Simulation summary

Crystal, Space group, System, Method, Remark, Result
SnRbCsCl6, F-43m, "neutral antisite cesium on the rubidium sublattice, 36-atom cell, from the pure elements", LDA, -, E_form -0.32 eV
Al5ScN6, R3, "sulfur at the nitrogen position (site 4 of 4), 1 in 12", r2SCAN, doubtful: it includes the strain energy of another functional's geometry, substitution energy 2.96 eV
AlGa3In3YN8, Pm, -, LDA, -, formation energy from the elements -0.74 eV per atom
TaGaTe4, P2/m, "atomically thin sheet, 3 layers", PBE+D3(BJ), -, vacuum work function 4.88 eV
MoW2Ge2Si4, Fmm2, -, r2SCAN+rVV10, doubtful: it includes the strain energy of another functional's geometry, formation energy from the elements -0.22 eV per atom
A15 GaNb3, -, "lead at the gallium position, 1 in 8", rev-vdW-DF2, doubtful: it includes the strain energy of another functional's geometry, substitution energy 1.69 eV
PtNi(10-10) slab, R-3m, 5.4 Å film, EAM (force field), -, E_surf 2.56 J/m^2
α-cristobalite-like CO2, P41212, "(001) surface, 4.2 Å film", PBE, -, average nearest-neighbour interatomic distance 1.297 angstrom; z_max − z_min of the slab's atomic positions 4.487 angstrom; shortest interatomic contact 1.185 angstrom
SnGe4SeTe4(11-20) slab, R3m, 6.3 Å film, r2SCAN, -, electron affinity χ 4.28 eV
CuGaO2, -, "F substituting for O (site 3 of 4) in a sheet, 25% F", MS2, -, density of electronic states g(E) within roughly 0.4 eV on either side of the Fermi level 0.293 states/eV per atom
HfTiN2, P4/mmm, -, PBEsol, -, density of electronic states g(E) within roughly 0.2 eV on either side of the Fermi level 0.417 states/eV per atom; Fermi-surface average of vF 7.248 10⁵ m/s
InAlPAs, Pm, "(010) surface, 18.4 Å film", PBE0@PBE, -, electron affinity χ 3.68 eV
V2Nb3TaN6, P3m1, "tungsten at the niobium position (site 2 of 3), 16.7% W", r2SCAN, -, lattice parameter along the a axis 2.885 angstrom; cell length c 16.79 angstrom; average distance from the dopant site to its 6 nearest neighbors 2.168 angstrom; relative change in mean atomic volume -0.520 %
Mo2S3Se, P2_1/m, -, optB88-vdW, doubtful, average electron effective mass 0.64 m_e
RhCo, Pmmn, "(100) surface, 7.8 Å film", optB88-vdW, doubtful: it includes the strain energy of another functional's geometry, E_surf 2.80 J/m^2
Sn2SSe, P21/m, "sheet, 2 layers", LAK, -, E_vac − E_VBM 4.34 eV